| compound | symmetry | case | method | remark | specific surface energy [J/m²] |
|---|---|---|---|---|---|
| Pb₂ZrTiO₆ (010) surface | Amm2 | film thickness 8.0 Å | MACE-MPA-0 (machine-learned potential) | - | 0.64 |
| PdNiIn3 | P3m1 | (11-20) surface, 6.7 Å film | DFT-PBEsol | - | 1.05 |
| TaW6 | Fmmm | (010) surface, 11.2 Å film | EAM (force field) | - | 2.47 |
| InAlPAs | P3m1 | (11-20) surface, 10.3 Å film | DFT (LDA) | doubtful: it includes the strain energy of another functional's geometry | 0.65 |
| CdAs₂O₆ (112̄0) surface | P3̄1m | film thickness 4.9 Å | AM05 | doubtful: it includes the strain energy of another functional's geometry | 0.79 |
| δ-WN | P-6m2 | (11-20) surface, 10.0 Å film | DFT-PBEsol | - | 2.04 |
| Ga2NAs | P3m1 | (11-20) surface, 7.3 Å film | WC | doubtful: it includes the strain energy of another functional's geometry | 0.30 |
| ordered Zr₀.₅Ti₀.₅O₂ (100) surface | Pmn2₁ | film thickness 7.8 Å | SevenNet-0 (machine-learned potential) | - | 0.43 |
| CaCd₂As₂ (112̄0) surface | P3̄m1 | film thickness 8.9 Å | PET-MAD-S 1.6 (machine-learned potential) | - | 0.75 |
| altaite (PbTe) | - | (001) slab, film thickness 9.7 Å | PET-OMat-S (machine-learned potential) | - | 0.17 |
| TaTi₂C₃ (010) surface | Immm | film thickness 8.8 Å | PET-MAD-S 1.6 (machine-learned potential) | - | 1.90 |
| MgC₂ (001) surface | I4/mmm | film thickness 8.4 Å | PET-OMAD-S (machine-learned potential) | - | 1.06 |
| Mo₂Cr (110) surface | I4/mmm | film thickness 4.3 Å | rVV10 | doubtful: it includes the strain energy of another functional's geometry | 2.94 |
| corundum-type In₂O₃ (0001) surface | R3̄c | film thickness 12.1 Å | DFT-PBEsol | - | 1.22 |
| Ba2Sn | Pnma | (010) surface, 5.7 Å film | DFT-PBE | - | 0.34 |
| Mg₃P₂ (0001) surface | P3̄m1 | film thickness 13.0 Å | DFT-PBEsol | - | 0.74 |